With DFT-r2SCAN, we obtain for Fe4Co8AlSi3 in R-3m a spontaneous magnetization of 1.51 T and an electron spin polarisation at εF of 99 %. Calculations on Sc2Cr4Fe3C3 in C2/c with DFT-r2SCAN yield a ρλ along the worst axis of 72.9 ×10⁻¹⁶ Ω m². With r2SCAN+rVV10, we obtain for AuIn4S3 in Pmmn a DOS at EF of 0.22 per eV per atom. Calculations on CrMnFeGe in F-43m with r2SCAN with spin–orbit coupling yield an orbital moment per Cr atom (M ∥ a) of -0.007 Bohr magnetons, an orbital moment per Mn atom (M ∥ a) of 0.008 Bohr magnetons and an orbital moment per Fe atom (M ∥ a) of -0.014 Bohr magnetons. Calculations on K2MnSnI6 in R-3 with r2SCAN+U+rVV10 yield a 3p orbital population per K atom (occupied states) of 6.0, a VBM-referenced center of mass of the occupied K 3p partial DOS of -13.40 eV, a 3d orbital population per Mn atom (occupied states) of 5.3, a VBM-referenced center of mass of the occupied Mn 3d partial DOS of -4.22 eV, a 5s orbital population per Sn atom (occupied states) of 1.9 and a VBM-referenced center of mass of the occupied Sn 5s partial DOS of -5.39 eV. Calculations on Sr2LaSe3 in P-3m1 with r2SCAN+rVV10 yield a first-neighbor distance r(La–Se) of 3.07 Å and a first-neighbor distance r(Sr–Se) of 3.09 Å. With DFT-r2SCAN, we obtain for BaMgAgAu in R3m an E_f of -0.49 eV atom⁻¹. Calculations on Cs2PtBr3Cl in Amm2 with r2SCAN+rVV10 yield a conduction-band density-of-states effective mass of 1.5 m_e, an effective DOS Nc (T = 300 K) of 4.8e+19 cm^-3, a CB1–CB2 separation of 2.87 eV, a hole effective mass of 11 m_e, a hole DOS mass mdh of 8.9 m_e and an effective DOS Nv (T = 300 K) of 6.7e+20 cm^-3. With DFT-r2SCAN, we obtain for Mg3PdIn2 in Cmmm a first-neighbor distance r(Mg–Pd) of 2.78 Å and a first-neighbor distance r(Mg–In) of 2.91 Å. With r2SCAN+rVV10, we obtain for Na2Tl2Se3 in C2/m a splitting of the top two valence bands of 0.78 eV. With DFT-r2SCAN, we obtain for Tm3Pt2Ga9 in Immm a ρλ along the worst axis of 35.0 ×10⁻¹⁶ Ω m². Calculations on AuIrTe4 in P2/m with r2SCAN+rVV10 yield a solar absorptance of an opaque sample of 48 %, a fraction of daylight transmitted by a 10-nm-thick film of 20 %, a spectral extent of optical hyperbolicity of 0.00 eV and a mean imaginary dielectric constant ε₂ due to interband transitions at wavelengths of 800 to 2500 nm of 19.